Calculated properties

Compound; System; Theory; Remark; O 1s chemical shift in binding energy, referenced to the average of all O sites in the defect-free film [eV]
amorphous InGaZnO4 of low density (5.53 g/cm³); "O atom (neighbours Ga at 1.82 Å (which has 4 O), Ga at 1.89 Å (3 O), In at 2.06 Å (5 O); 3.01 Å from the defect) at an O vacancy (charge 0; the missing O was bonded to 2 In, 1 Ga and 1 Zn; nearest metals Ga at 1.4 Å, Zn at 1.6 Å, In at 2.5 Å, In at 2.9 Å and Ga at 3.1 Å)"; LAK ΔSCF on r²SCAN geometries; "not checked against measurements; a learned potential made the glass"; 0.55